Computed values

| Compound | Space group | Method | Remark | Result |
|---|---|---|---|---|
| Tb3Ni6Al2 | Im-3m | DFT (r2SCAN) | - | ħω_p (intraband, unscreened) 2.27 eV; ħω of the lowest plasmon 14.03 eV; −ε1/ε2 at 633 nm 0.49; solar absorptance of an opaque sample 39 %; visible light transmittance of a 10 nm film 22 %; average imaginary part of the interband relative permittivity (800–2500 nm) 45 |
| Sc2Pt2Al3Si | Cm | DFT (r2SCAN) | - | average imaginary part of the interband relative permittivity (800–2500 nm) 25 |
| Sn5AsTe4 | I4 | r2SCAN+rVV10 | - | average Bader charge of Sn 0.68 e; average Bader charge of As -0.83 e; average Bader charge of Te -0.64 e |
| ScTiAl2 | P4/mmm | DFT (r2SCAN) | - | local magnetic moment on Sc 0.26 μB; local magnetic moment on Ti -0.29 μB |
| NiRuSbO6 | P-31c | r2SCAN+U | - | dNN(Ru–O) 1.95 Å; dNN(Sb–O) 1.99 Å; dNN(Ni–O) 2.12 Å |
| TiPd6Te | P4/mmm | DFT (r2SCAN) | - | imaginary dielectric function ε2 (interband only) at 3 eV 19; imaginary dielectric function ε2 (interband only) at 5 eV 6.9 |
| K4Be3O5 | C2/c | hybrid DFT (HSE06) | - | calculated VBM–CBM gap 4.86 eV |
| Ge2N3H | Cmc21 | DFT (r2SCAN) | - | magnitude of e²qQ/h at the H site 0.242 MHz; highest zero-field quadrupole resonance frequency of the H nuclei 0.191 MHz |
| La2Pd4GeP3 | P4mm | DFT (r2SCAN) | - | imaginary dielectric function ε2 (interband only) at 3 eV 10; imaginary dielectric function ε2 (interband only) at 5 eV 8.7 |
| NbCrGaC | P-6m2 | DFT (r2SCAN) | metallic, and in good metals electrons carry most of the heat | ratio of bulk to shear moduli (K/G) 1.94; longitudinal sound velocity 6.37 km/s; transverse sound velocity 3.52 km/s; mean sound speed 3.92 km/s; Debye temperature 495 K; minimum lattice thermal conductivity κ_min 1.3 W/m·K |
| TlCe2CuS4 | Cmcm | DFT (r2SCAN) | - | dNN(Cu–S) 2.32 Å; dNN(Ce–S) 2.78 Å; dNN(Tl–S) 3.26 Å |
| Mg2Zr3TaN6 | C2/m | DFT (r2SCAN) | - | average Bader charge of Mg 1.73 e; average Bader charge of Zr 2.08 e; average Bader charge of Ta 2.27 e; average Bader charge of N -1.99 e |
| Rb3NaCe3S8 | R-3m | r2SCAN+rVV10 | - | in-plane (ab) hole effective mass 5.6 m₀; effective mass of holes in the c direction 15 m₀ |
| Y5Co2Pt | I4/mcm | DFT (r2SCAN) | - | absolute value of the spin moment μS at the Co site (SOC included) 1.18 μB |
| MgH2Cl2 | C2/m | r2SCAN+rVV10 | - | mean atomic volume 18.7 Å³/atom |
| BiNb3O9 | P21/m | DFT (r2SCAN) | - | energy separation between the two highest valence bands 0.16 eV |
| Ac6WO12 | R-3 | r2SCAN shifted to the HSE06 gap | - | RI (long-wavelength limit) 2.01; ε_inf 4.04; real part of the complex refractive index at 589 nm 2.06; long-wavelength Δn 0.035; optical birefringence at 589 nm 0.039; Abbe number Vd 31 |
| Rb2VSe2S | C2/m | r2SCAN+rVV10 | - | n(S 3p) per atom summed over filled states 4.7; barycentre of the filled part of the S 3p band referenced to the valence band edge Ev -3.35 eV |
| CaHPO4 | P1 | DFT (r2SCAN) | - | stiffness matrix element C11 155 GPa; stiffness matrix element C12 50.3 GPa; stiffness matrix element C13 32.3 GPa; stiffness matrix element C22 157 GPa; stiffness matrix element C23 49.5 GPa; stiffness matrix element C33 147 GPa |
| Sr2Cu4Sn3Ge | P-4m2 | DFT (r2SCAN) | - | CIELAB lightness 76; colour parameter a* 11; color parameter b* 15; chroma (C*ab) 19 |
| YInTe2 | C2/m | r2SCAN+rVV10 | - | mean atomic volume 34.5 Å³/atom |
| Na4CoAuO5 | Cmcm | r2SCAN+U | - | stiffness matrix element C44 44.3 GPa; stiffness matrix element C55 13.1 GPa; stiffness matrix element C66 32.1 GPa |
| HfPtAu | I4mm | DFT (r2SCAN) | - | ωp 4.70 eV; RMS Fermi velocity 6.97 ×10⁵ m/s; ρ0λ product 16.0 ×10⁻¹⁶ Ω m²; minimum plasma energy ħω_p 4.17 eV; max. plasma freq. 4.94 eV; resistivity × MFP along the best axis 15.0 ×10⁻¹⁶ Ω m² |
| Ce2CoSi3 | P6/mmm | DFT (r2SCAN) | - | dNN(Co–Si) 2.26 Å; dNN(Ce–Si) 3.11 Å |
| K3SnBr6 | R-3 | r2SCAN+rVV10 | - | mean atomic volume 37.0 Å³/atom |
| Mg2IrZn3 | R-3m | DFT (r2SCAN) | - | average Bader charge of Mg 1.58 e; average Bader charge of Ir -2.26 e; average Bader charge of Zn -0.30 e |
| Ba2TeSe4 | P21/m | r2SCAN+rVV10 | - | average Bader charge of Ba 1.46 e; average Bader charge of Te 0.66 e; average Bader charge of Se -0.89 e |
| CaCoB | P4/nmm | r2SCAN+rVV10 | - | imaginary dielectric function ε2 (interband only) at 0.5 eV 57; imaginary dielectric function ε2 (interband only) at 0.75 eV 40; imaginary dielectric function ε2 (interband only) at 1 eV 32; imaginary dielectric function ε2 (interband only) at 1.25 eV 16; imaginary dielectric function ε2 (interband only) at 1.5 eV 12; imaginary dielectric function ε2 (interband only) at 2 eV 9.7 |
| V6W5Ru | Immm | DFT (r2SCAN) | - | CIELAB lightness 81; colour parameter a* 0.00; color parameter b* 3; chroma (C*ab) 3 |
| Cu6TaNbS8 | P-4m2 | hybrid DFT (HSE06) | - | calculated VBM–CBM gap 2.68 eV |
| C12H10Cd2N16 | P-1 | hybrid DFT (HSE06) | - | calculated VBM–CBM gap 2.58 eV |
| Na2S2O8 | P-1 | r2SCAN + SOC | - | valence-band spin splitting Δv 0.00 meV; linear spin-splitting coefficient for holes 0.00 eV Å; conduction band spin-splitting energy 0.00 meV; spin-splitting parameter α of the conduction band 0.00 eV Å |